oxygen interstitial close to the amorphous SiO<sub>2</sub>/amorphous InGaZnO<sub>4</sub> interface, 1.2 Å into the amorphous InGaZnO4 from interface 1, bonded to 1 In + 1 O at charge +2, bonded to 2 Ga + 1 In at charge -2; HSE06 hybrid DFT (remark: one site in one model; includes a wider rearrangement of the stack; not converged with the cell's size; this method missed its lab check); ε(+2/+1) − E<sub>VBM</sub>, a-InGaZnO<sub>4</sub> 1.11 eV; E<sub>C</sub> − E<sub>t</sub> (+2/+1, a-InGaZnO<sub>4</sub>) 1.51 eV; ε(+2/+1) − E<sub>VBM</sub>, a-SiO<sub>2</sub> 1.49 eV; E<sub>C</sub> − E<sub>t</sub> (+2/+1, a-SiO<sub>2</sub>) 5.98 eV